Calculated properties

When GaNi14Sn (P4/mmm) is calculated with r²SCAN, the ωp is 4.22 eV, the rms band velocity at the Fermi level is 2.73 ×10⁵ m/s, the ρλ is 10.4 ×10⁻¹⁶ Ω m², the smallest intraband plasma frequency is 3.79 eV, the maximum plasma frequency is 4.42 eV and the ρ × λ (best axis) is 9.81 ×10⁻¹⁶ Ω m².